1. OH-terminated amorphous SiO2 (4.1 OH nm⁻²), MoCl5 adsorbed on a full inhibitor layer of ethanol (bound by EtOH + OH* → C2H5O* + H2O; 3.4 per nm²), 1.45 nm² slab cell, gas phase at 10 Pa: transition-state theory on rev-vdW-DF2//r2SCAN+rVV10 (remark: not checked against measurements; one patch of a glass that a learned potential made; the slab has a lower form; with estimated vibrations) log10 of the equilibrium fractional coverage by the intact molecule, ignoring reactions (400 °C) -9.4
2. ferroelectric orthorhombic HfO2, C(O)-H(i), charge -3, at a 4-fold site of O, C1 symmetry, local vibrational mode: the 2nd highest of 4: HSE06 at r2SCAN's lattice harmonic wavenumber 1299 cm-1
3. clean (001)-oriented C54 TiSi2 surface, surface Ti atom (bonded to 7 Si, and to O and C of the adsorbate; level with the adsorbate-free surface's top heavy atom; one of 2 alike) beside intact adsorbed W(CO)6, at a coverage of 0.64/nm²: PBEsol ΔSCF on r2SCAN+rVV10 geometries (remark: its lab check passed, but had no case like this; the thin slab distorts; the surface is metastable, as it has a lower form; its calibration, in a metal, may not carry over; at best metastable, as a reacted form is lower) core-level Ti 2p3/2 binding energy (from the Fermi level, calibrated to one measured line) 453.99 eV
4. gas-phase reaction TiCp2Me2 + HF → TiCp2MeF + CH4: CCSD(T)//PBE0-D3(BJ) (remark: not checked against measurements; the barrier from the reactants' complex may be much higher) activation enthalpy at 298 K (one step, from separated reactants) 32.5 kJ/mol
5. amorphous multicomponent oxide with In, Ga and Zn cations in a mole ratio of 2:1:2, O atom (bonded to 2 In and 1 Zn; 1.61 Å from the defect) at an O vacancy holding two H (charge +2; as one H on metal and a hydroxyl; the missing O was bonded to 2 In and 2 Zn; nearest metals In at 2.2 Å, In at 2.6 Å, Zn at 2.7 Å, Zn at 3.0 Å and In at 3.8 Å): r2SCAN meta-GGA (remark: such values missed their lab check; a learned potential made the glass; the structure isn't a minimum in HSE06) quadrupole coupling C_Q of ¹⁷O 4.13 MHz, field-gradient asymmetry η 0.86
6. OH-terminated amorphous Al2O3 (7.2 OH nm⁻²), dicarbonyl(cyclopentadienyl)cobalt adsorbed, supercell area of 1.11 nm²: transition-state theory on HSE06-D3(BJ)//r2SCAN+rVV10 (remark: not checked against measurements; includes a surface proton's move; one patch of a glass that a learned potential made; the slab has a lower form) Arrhenius activation energy of molecular desorption (250 °C) 0.81 eV, log10 of the rate constant of molecular desorption in s⁻¹ (150 °C) 8.3, log10 of the rate constant of molecular desorption in s⁻¹ (250 °C) 10.2, log10 of the rate constant of molecular desorption in s⁻¹ (350 °C) 11.5, log10 of the rate constant of molecular desorption in s⁻¹ (450 °C) 12.3
7. gaseous MoOCl3⁺, singlet, cation of: trichlorooxomolybdenum: ωB97X-D3(BJ) Mo-O distance 1.622 Å, Mo-Cl distance (center to ligand) 2.160 Å, Cl-Mo-Cl angle 111 degrees, Cl-Mo-O angle 108 degrees
8. free pair of neutral nickel and hafnium atoms, lowest-lying state found, central collision (b = 0), energy in the centre-of-mass frame: scalar-relativistic CCSD(T) (remark: not checked against measurements; less sure, as one determinant describes the pair poorly) distance of closest approach (at 300 eV) 0.844 Å
9. gas-phase dissociative electron attachment e⁻ + COF2 → FCO⁻ (much stretched) + F: ωB97M-V//ωB97X-D3(BJ) (remark: not checked against measurements) thermochemical threshold energy at 0 K 2.86 eV
10. gaseous silicon tetrabromide (SiBr4), Si atom (bonded to 4 Br), one molecule in free space: r2SCAN on r2SCAN+rVV10 geometries Bader charge of Si (ground state) 2.60 e, Bader charge of Si (with the core hole, counting its charge) 1.34 e
11. amorphous In-Ga-Zn oxide (In:Ga:Zn = 1:3:6), O atom (neighbours Ga at 1.94 Å (which has 5 O), Zn at 1.95 Å (3 O), Zn at 2.05 Å (5 O), In at 2.23 Å (6 O); 3.09 Å from the defect) at an O vacancy (charge +1; the missing O was bonded to 1 Ga and 3 Zn; nearest metals Zn at 1.8 Å, Zn at 2.1 Å, Zn at 2.3 Å, Ga at 2.7 Å and Zn at 2.9 Å): HSE06 on r2SCAN geometries (remark: a learned potential made the glass; this form is never the stable one in HSE06) net s spin on the atom (in its PAW sphere) 0.005 electrons, net p spin on the atom (in its PAW sphere) 0.041 electrons
12. Rh (Fm-3m), free-standing 0.66 nm thick (111) film, 3 atomic layers, with 8 O atoms/nm² adsorbed in an ordered layer on the top face, 300 K, current along [10-1]: RPBE on rescaled r2SCAN geometries (remark: not checked against measurements; functionals differ widely on its moments) ballistic conductance per width (Fermi level shifted by -0.2 eV) 13.3 G₀/nm, ballistic conductance per width (Fermi level shifted by -0.1 eV) 13.0 G₀/nm, ballistic conductance per width (Fermi level shifted by +0.1 eV) 11.8 G₀/nm, ballistic conductance per width (Fermi level shifted by +0.2 eV) 11.7 G₀/nm
13. β-Ga2O3 (C2/m), N(O), on O bonded to 3 Ga at 1.87 Å on average, magnetization 1 μB per cell at charge +2 and 0 μB per cell at charge +1, not the lowest-energy form at charge +2: DD-r2SCAN (remark: such values missed their lab check) effective phonon energy (charge +2, along the +2/+1 configuration coordinate) 31 meV, relaxation energy (charge +1, from the geometry of charge +2) 1.53 eV, Huang Rhys factor (charge +1, from the geometry of charge +2) 37, effective phonon energy (charge +1, along the +2/+1 configuration coordinate) 37 meV, emission width at 0 K (electron capture at charge +2) 0.60 eV
14. gaseous PHMe⁺, cation of: hydrido(methyl)phosphorus: ωB97M-V//ωB97X-D3(BJ) ground-state spin multiplicity 1
15. gas-phase dissociative electron attachment e⁻ + MoCl3(PMe3)2 → MoCl2(PMe3)2 + Cl⁻: B2GP-PLYP-D3(BJ)//ωB97X-D3(BJ) (remark: not checked against measurements; a ground state's spin is unsure) thermochemical threshold energy at 0 K 0.20 eV
16. WC-type TaN, vanadium-on-Ta substitution: DFT (PBEsol) (remark: not checked against measurements) lowest principal value of the elastic dipole (positive if it expands the crystal) -10.8 eV, middle principal value of the elastic dipole (positive if it expands the crystal) -7.7 eV, highest principal value of the elastic dipole (positive if it expands the crystal) -7.7 eV
17. thermal ALD of Al3Sc on Al/Sc-terminated Al3Sc(111) from Sc(N(CH3)2)3, then Al(CH3)3, doses: 10 Pa for 2 s then 100 Pa for 10 s, with 5 s purges: a mean-field microkinetic model on r2SCAN+rVV10//rev-vdW-DF2 (worse than guessing on published processes) (remark: this model missed its lab check; growth from the precursor alone may be false; the model has no sink for the precursor's carbon, so any that stays limits growth; saturation is unsure, as dense layers rebuild the surface; the cycles deposit an excess of the co-reactant's metal, with solid C favoured; the co-reactant alone keeps depositing its own metal) net Al growth per cycle (400 °C) 24 atoms/nm², net Sc growth per cycle (400 °C) 0.00 atoms/nm²
18. cyclo[C(C(C)(CH2))CCHC(CH2)CHCH] adsorbed on Ru(10-15): rev-vdW-DF2 (remark: this method missed its lab check) formation energy (against CH4(g) and H2(g)) 7.64 eV
19. the reaction CF3C(O)2CHC(CF3)O* → hfac* + O* on Ir(111), hfac: hexafluoroacetylacetonate: r2SCAN+rVV10//rev-vdW-DF2 (remark: the same calculation in rev-vdW-DF2 missed its lab check) activation barrier from the adsorbed reactant 0.71 eV
20. GaN, V(Ga)-V(N), charge +1, spin 1/2, about C1 symmetry, nucleus: Ga with 4 N at 1.94 to 1.95 Å, 3.5 Å from the atom with the most spin: DD-PBE0 on HSE06 geometries quadrupole coupling eQVzz/h of ⁶⁹Ga -2.27 MHz, net spin on the atom (in its Voronoi cell) -0.001 electrons
21. Ge (Fd-3m) with Sb on 0.463% of the Ge sites (2.0×10²⁰ cm⁻³), periodic array of neutral dopants, at the undoped r2SCAN lattice, no spin-orbit coupling, conduction band edge taken at L: TASK on r2SCAN geometries (remark: the same calculation in HSE06 missed its lab check) rise of the absorption edge (undoped host with as many electrons in rigid bands) 0.299 eV, optical effective mass (undoped host with as many electrons in rigid bands) 0.140 m_e, unscreened plasma energy (undoped host with as many electrons in rigid bands) 1.41 eV
22. the gas-phase dissociative ionization e⁻ + ZrCp2Cl2 → ZrCp2Cl⁺ + Cl + 2 e⁻: PBE0-D3(BJ)//ωB97X-D3(BJ) (remark: not checked against measurements) thermochemical threshold energy at 0 K 10.40 eV
23. aqueous-phase reaction Si(SiH3)(SnH3)(OH)-SiH3 + OH⁻ (Si–Si cleavage, SiGeSn cluster model), with 3 extra explicit water molecules and 1 M etchant, via an associative route: LC-ωPBE-D3(BJ)/SMD//B3LYP-D4 (remark: this method missed its lab check; the change with temperature is unreliable) log10 of the Eyring rate per bond in s⁻¹ (80 °C, 1 mol/L of etchant) 4.9
24. gaseous IrO(OH)2, name: dihydroxooxoiridium: binary-encounter-Bethe (BEB) theory on Hartree-Fock orbitals with an ωB97M-V threshold (remark: not checked against measurements; Hartree-Fock's electronic state may differ from DFT's) total electron-impact ionization cross section at 10 eV 0.0183 Å², total electron-impact ionization cross section at 12 eV 0.155 Å², total electron-impact ionization cross section at 15 eV 0.761 Å², total electron-impact ionization cross section at 20 eV 2.38 Å², total electron-impact ionization cross section at 30 eV 5.35 Å², total electron-impact ionization cross section at 50 eV 8.15 Å²